{"formula": "Ir4P4Te3S", "sg": "R3", "xc": "DFT (r2SCAN)", "mean atomic volume [Å³/atom]": 17.8}
{"formula": "Ir2CdAl", "sg": "P4/mmm", "xc": "rev-vdW-DF2", "calculated VBM–CBM gap [eV]": 0.00}
{"formula": "Y4Sc2WO12", "sg": "P1", "xc": "r2SCAN+rVV10", "remark": "doubtful", "me* [m_0]": 4.05}
{"formula": "InS", "sg": "Pnnm", "case": "(100) in-plane biaxial strain of +1%", "xc": "DFT (r2SCAN)", "maximum first-shell S–neighbour separation r_max [Å]": 2.568, "ε⊥ (normal to the (100) plane) [%]": -2.116}